Computed values

Q: What does HSE give for Cd2Zn3SSe4 (R3m) (-1.5% biaxial strain in the (11-20) plane)?
A: The calculated smallest direct gap is 1.841 eV, the strain energy is 3.625 meV per atom and the ⟨σ∥⟩ (tension positive) is -1.570 GPa.

Q: What does AK13 give for ZrSb2O6F2 (P-3m1)?
A: The direction-averaged optical dielectric constant is 3.325, the isotropically averaged refractive index n(λ → ∞) is 1.823 and the birefringence Δn (ne − no) is -0.262.

Task: estimate the r2SCAN+rVV10 result for SnMgSe2 (P63mc).
Answer: cell volume per atom 28.1 Å³ per atom

Task: estimate the r2SCAN+D3(BJ)-ATM result for CaPd3Ge (P4mm).
Answer: calculated band-gap energy 0.00 eV

Task: estimate the MACE-MPA-0 (machine-learned potential) result for LaNbAl4 (F-43m).
Answer: longitudinal sound speed in the polycrystalline material 5.980 km s⁻¹, polycrystalline transverse sound velocity 3.393 km s⁻¹ and θD^el 422.8 K

Q: What does HSE give for Ti4NiCu (P4/mmm)?
A: The electronic density of states near the Fermi level (within about 0.2 eV) is 0.487 states/eV per atom.

Q: What does r²SCAN give for B4AsP3 (Cm) (remark: doubtful)?
A: The CBM effective mass is 0.34 m_0.

Q: What does GGA-PBEsol give for TiSiO4 (I-4) (+1% biaxial strain in the (001) plane) (remark: without LO-TO splitting)?
A: The highest Γ-point phonon frequency is 1063 1/cm.

Task: estimate the r²SCAN result for YNi2Si2 (I4/mmm) (+2% biaxial strain in the (110) plane).
Answer: lowest optical phonon frequency at Γ (imaginary shown as negative) 130.1 1/cm

Q: What does r²SCAN give for ordered Mg0.2Zn0.8S0.6Te0.4 (Imm2) (+2% uniaxial strain along [100])?
A: The unit cell dimension a is 4.136 Å, the cell length b is 4.087 Å, the c lattice constant is 28.23 Å, the mass density is 4.436 g cm⁻³, the mean nearest-neighbour distance is 2.442 Å and the shortest Te nearest-neighbour distance is 2.598 Å.

Q: What does GAM give for CoNiCu (Imm2)?
A: The net spin moment is 0.82 μB/atom.

Task: estimate the r²SCAN result for Pt2Cu2AsPS4 (Cm).
Answer: electronic density of states near the Fermi level (within about 0.4 eV) 0.149 states/eV per atom, highest Gamma-point phonon wavenumber of the calculated cell 441.5 1/cm and energy relative to the composition-weighted average of PtCuPS2 and PtCuAsS2 in their Cmc21 forms 4.307 meV per atom